{"formula": "α-cristobalite SiO2(101) surface with 4.9 single silanol groups per nm²", "case": "N atom (in CHNO; bonded to H and C, and to Si of the surface) of reacted HNCO (turned into CH2NO2 (with OH from the slab, on Si)), 0.61 nm⁻² coverage", "xc": "PBEsol ΔSCF on r2SCAN+rVV10 geometries", "remark": "not checked against measurements; other products may be lower", "XPS chemical shift of N 1s vs. N bonded to H and C in the free HNCO molecule [eV]": -1.16}